Computed values

| Compound | System | Theory | Length of its Si-Si bond to the surface (before the kick) [Å] | pre-kick mean Si-Cl bond length in the group [angstrom] | Intragroup Si-H bond length before the kick [angstrom] | Q$_{Bader}$(group) before recoil [e] |
|---|---|---|---|---|---|---|
| H-covered Si(111) (one H on each first-layer Si) after incorporating 5.2 HCl units per nm² of surface | recoil ejection of SiHCl2 from the surface, SiHCl$_2$ with 1 Si-Si bond to the surface given a translational kick straight out along the normal, its Si starting 2.82 Å under the highest atom, in a 1.15 nm² cell at 0 K | r²SCAN | 2.34 | 2.05 | 1.48 | -0.23 |